When the reaction ScCp2* + AlH(CH3)2Cl* → ScHCp2* + Al(CH3)2Cl* on Al/Sc-terminated Al3Sc(111) is calculated with harmonic transition-state theory on optB88-vdW//rev-vdW-DF2 (remark: the same calculation in rev-vdW-DF2 missed its lab check on barriers; the saddle is only one stage's, and another may be higher; DFT didn't follow the whole path), the common logarithm of the rate constant of the forward reaction in s⁻¹ per site, at 200 °C and unit coverages is 3.5, the common logarithm of the rate constant of the forward reaction in s⁻¹ per site, at 300 °C and unit coverages is 4.9, the common logarithm of the rate constant of the forward reaction in s⁻¹ per site, at 400 °C and unit coverages is 5.9 and the log₁₀(k_−1/s⁻¹), reverse step, per site with θ = 1 for each reacting adsorbate, T = 300 °C is 3.5.
When the etch step CCl4(g) → CCl (on 1 Ir) + Cl (on 1 Ir) + 2 Cl (each on 3 Ir) (CCl4 breaking its C-Cl bond) on pristine Ir(111) surface (A = 1.02 nm² per surface cell) is calculated with RPBE//r²SCAN+rVV10 (remark: not checked against measurements; a structure isn't fully relaxed), the energy barrier from the adsorbed state is 0.14 eV, the ETS relative to the separated reactants is 1.06 eV, the reverse activation barrier, Ea,rev is 2.74 eV and the highest overall barrier between any state and a later state on the energy profile is 1.06 eV.
When the reaction Ru(C6H6)(chd) → Ru(C6H6)* + chd (Ru(C6H6)(chd) = (benzene)(1,3-cyclohexadiene)ruthenium) on amorphous HfO2 with 6.7×10¹⁴ OH/cm² (slab cell with a surface area of 1.19 nm²) is calculated with optB88-vdW//r²SCAN+rVV10 (remark: not checked against measurements; one patch of a glass that a learned potential made), the E(adsorbed products) − E(separated reactants) is 0.86 eV, the reaction energy from the separated reactants to the separated products is 1.72 eV and the ΔE_des (gaseous product) is 0.86 eV.
When amorphous indium zinc oxide (1:3 In:Zn) with one O replaced by N (in place of an O atom that was bonded to four Zn atoms at 1.92, 1.96, 1.99 and 2.02 Å) is calculated with HISS (remark: a learned potential made the glass; not checked against measurements, and a related check on crystals missed; a single hole may be bound too weakly; one site in one model), the transition level ε(+1/0) measured down from the CBM is 0.59 eV, the transition level ε(0/−1) measured down from the CBM is 0.55 eV, the transition level ε(+1/0) measured from the VBM is 2.37 eV and the transition level ε(0/−1) measured from the VBM is 2.41 eV.